Computed values

At the r²SCAN level, Mn5GaSe8 in F-43m shows a formation energy of -0.79 eV/atom.

According to r2SCAN+rVV10, HgCu2SiTe2Se2 in Fmm2 has a formation energy of -0.22 eV/atom.